Compound	Functional	Pt-C distance in the transition state (breaking bond) [Å]	Magnitude of the transition state's imaginary frequency (rigid slab) [cm-1]	Net Bader charge on the adsorbate in the transition state [e]	Zero-point correction to the forward barrier [eV]
Pt(C2H4)F5(a) → PtF5(a) + C2H4(a) on the platinum (111) surface	rev-vdW-DF2	3.23	88	-1.01	-0.12